DFT results

Calculations on a CuInP2S6-type monolayer of CuBiP2S6 in its polar form (the polar form is taken with its dipole pointing up, in an applied vertical field D/ε0, positive upward, atoms held fixed) with PBEsol (remark: not checked against measurements) yield a calculated bandgap at an external field of -2 V/nm of 2.050 eV, a calculated bandgap at an external field of -1 V/nm of 2.046 eV, a calculated bandgap at an external field of -0.4 V/nm of 2.044 eV, a calculated bandgap at an external field of 0 V/nm of 2.042 eV, a calculated bandgap at an external field of 0.4 V/nm of 2.040 eV and a calculated bandgap at an external field of 1 V/nm of 2.037 eV. With transition-state theory on RPBE with r2SCAN+rVV10's prefactor, we obtain for an isolated Al adatom on Os(0001) (remark: the same calculation in r2SCAN+rVV10 missed its lab check on barriers) an adatom hop rate per path along the easy diffusion direction at 25 °C of 5.1e+08 s⁻¹, an adatom hop rate per path along the easy diffusion direction at 100 °C of 3.1e+09 s⁻¹, an adatom hop rate per path along the easy diffusion direction at 250 °C of 2.5e+10 s⁻¹ and an adatom hop rate per path along the easy diffusion direction at 400 °C of 7.8e+10 s⁻¹. With rev-vdW-DF2, we obtain for an ordered monolayer of the thiol C10H5F17S (R-SH → RS* + H*, R = 1H,1H,2H,2H-perfluorodecyl, H* on a surface anion) on bare tetragonal SrTiO3(001), SrO-ended (1.65 molecules per nm², 1 per cell) (remark: this kind of calculation missed its lab check; such changes were mostly too negative) a vacuum level shift ΔE_vac on coating, excluding band bending of 0.94 eV. Calculations on the O atom (of those within 4 Å) whose 1s level changes most at an O vacancy holding one H (charge -1; with two electrons trapped on metals) in a-In–Ga–Zn–O with cation ratio In:Ga:Zn = 3:2:1 with LAK ΔSCF on r2SCAN geometries (remark: not checked against measurements; a learned potential made the glass; without the cell's charged background, about 0.2 eV higher per unit of positive charge; most sites may ionize in a larger cell; some sites include a lasting rearrangement of the glass; most sites are probably less stable than at charge +1) yield a mean O 1s binding-energy shift of the 3 sites coordinated by 3 In and 1 Zn, referenced to the mean for O in the defect-free film of -0.22 eV and an O 1s XPS binding-energy shift from the element's average in the defect-free film (mean over the 5 sites with a bonding environment of 1 In, 1 Ga and 1 Zn) of -0.44 eV.